Q: What does PBEsol on HSE06 geometries give for chlorine incorporated on the carbon sublattice in 4H-SiC (space group P6_3mc) (4H polytype, charge 0, spin 1/2, on the hexagonal site of C, about Cs symmetry, nucleus: C with 4 Si at 1.83 to 1.90 Å, 1.83 Å from the atom with the most spin)?
A: The carbon-13 contact hyperfine coupling is 19.4 MHz, the b(¹³C) (where A∥ = a + 2b) is 2.36 MHz and the spin density integrated over the atom's Voronoi cell is 0.034 electrons.

Q: What does HSE give for fluorine at a substitutional site in diamond (C) (charge -2, spin 1/2, about Cs symmetry, nucleus: C with 3 C at 1.45 to 1.46 Å, 2.95 Å from the atom with the most spin, mean of 2 alike)?
A: The carbon-13 contact hyperfine coupling is 25.6 MHz, the b(¹³C) (where A∥ = a + 2b) is 10.8 MHz, the spin density integrated over the atom's Voronoi cell is 0.087 electrons, the s contribution to the site's PAW-sphere spin magnetisation is 0.005 electrons and the p-projected spin magnetization within the atom's PAW sphere is 0.057 electrons.